DFT results

We ran r2SCAN, of the electrons alone, at long wavelengths on LaTaON2 in Cc and found that its index of refraction is 2.971 and its Δn is 0.385.

When Na3VO4 in I-42m, no. 121 is calculated with r2SCAN, of the electrons alone, at long wavelengths, the index of refraction is 1.663 and the Δn is 0.004.